| Compound | Case | Method | Remark | Segregation energy from the ninth to the third atomic layer (between the dimer rows), negative if favourable [eV] | E(layer 4, between dimer rows) − E(layer 9) [eV] | Segregation energy from the ninth to the fourth atomic layer (under a dimer row), negative if favourable [eV] | ΔE_seg (L9 → L6), <0 favourable [eV] |
|---|---|---|---|---|---|---|---|
| clean diamond(001)-2×1 slab | neutral Sn atom on C's site, surface cell area 1.01 nm² | ωB97M-V//r2SCAN+rVV10 | r2SCAN+rVV10 missed its lab check; includes a rearrangement of the surface; its electronic state is in doubt | -4.38 | -3.16 | 2.26 | -0.17 |